Calculated properties

[r²SCAN+D3(BJ)] In₃GaSe₂S₂ (Pm, no. 6): unit-cell parameter a = 6.716 Å, unit-cell edge length b = 3.869 Å, lattice parameter c = 16.42 Å
[SevenNet-l3i5 (machine-learned potential)] URhSn (P-62m), neutral Rh vacancy (next to 3 Sn and 6 U), 27-atom cell, from the pure elements: formation energy E_f = 2.06 eV
[rev-vdW-DF2] Zr₆GeSb₂ (P31m, no. 157): D(E) averaged from about 0.4 eV below to about 0.4 eV above EF = 0.640 states/eV per atom
[GGA-PBEsol] CaNiCN, thin film exposing the (100) face, ca. 9 Å thick, in the ordered crystal's own setting, outermost Ca sites occupied by Sr: mean NN distance = 1.765 Å, thickness d from the bottommost to the topmost atom = 7.370 Å, nearest-neighbour separation between a substitutional atom and the host film = 2.531 Å